Simulation summary

Crystal	Space group	Method	Result
Mo3Ti	P4/mmm	PET-MAD-S 1.6 (machine-learned potential)	lowest zone-centre optic mode frequency (negative when imaginary) 145.2 cm^-1
EuGe2-type calcium disilicide	P-3m1	r²SCAN	mean density of states in a window of roughly ±0.2 eV centred on E_F 0.157 states/eV per atom; average Fermi velocity 6.553 10⁵ m/s; directionally averaged bare plasma frequency 2.957 eV; basal-plane Drude plasma energy ħω_p 3.199 eV; c-axis Drude plasma frequency 2.400 eV; orientationally averaged ρλ figure of merit 39.38 10⁻¹⁶ Ω m²